Computed values

low-density a-InGaZnO4 (ρ = 4.75 g/cm³), Ga atom (neighbours O at 1.82, 1.82 and 1.91 Å; H at 1.58 Å; nearest metal Zn at 2.96 Å; 1.58 Å from the defect) at an O vacancy holding one H (charge +1; as H on metal; the missing O was bonded to 1 In, 2 Ga and 1 Zn; nearest metals Ga at 1.9 Å, Ga at 2.2 Å, In at 2.3 Å, Zn at 2.5 Å and Ga at 3.0 Å) by LAK on r²SCAN geometries (remark: such values missed their lab check; a learned potential made the glass) → ⁷¹Ga quadrupolar coupling constant C_Q 17.1 MHz, asymmetry ηQ of the quadrupole coupling tensor 0.56